{"formula": "CuAl2", "sg": "P4/mmm, #123", "xc": "PET-OMat-S (machine-learned potential)", "frequency of the lowest Γ-point optical mode (negative values denote imaginary frequencies) [cm-1]": 142.6}